Simulation summary

[GGA-PBEsol] ZnCuRhHf(110) surface [No. 216], 10.9 Å film: calculated E_gap = 0.00 eV
[Hartree-Fock] GaIn₂Se₂S [No. 156], neutral sulfur-on-gallium antisite defect (site 1 of 2), 36-atom cell: net μ_spin per cell = 1 μB, maximum spin magnetic moment on a single atom = 0.593 μB
[PET-MAD-S 1.6 (machine-learned potential)] Zr5BN4 [I4/m]: VRH shear modulus G = 152.6 GPa, Young's modulus (Voigt–Reuss–Hill average) = 372.2 GPa, elastic stiffness constant C11 = 461.6 GPa, elastic stiffness constant C12 = 114.3 GPa, elastic stiffness constant C13 = 86.31 GPa, elastic stiffness constant C33 = 490.9 GPa
[GGA-PBEsol] CuTi₄Si₄ [No. 12]: lowest optical-branch frequency at the BZ center (negative for an imaginary mode) = 124.1 1/cm
[r²SCAN] Cu₂Pt₂Y(100) surface [No. 139], 7.5 Å film: mean distance to the closest neighbouring atom = 2.553 angstrom, distance between the top and bottom atomic planes of the slab = 5.846 angstrom, minimum interatomic distance = 2.477 angstrom
[PET-MAD-S 1.6 (machine-learned potential)] BiAg₃Te₄(010) surface [No. 31], 15.5 Å film: surface energy per unit area = 0.18 J m⁻²
[GGA-PBEsol] Ti₈C₅ [No. 166], tin atom occupying a titanium lattice site (3-fold site), 1 in 16: ΔE_sub = 2.03 eV
[r²SCAN] CuK₆Si₂O₈ [No. 2], fluorine atom occupying an oxygen lattice site (site 4 of 4), 1 in 16: net μ_spin per cell = 1 μB, maximum spin magnetic moment on a single atom = 0.609 μB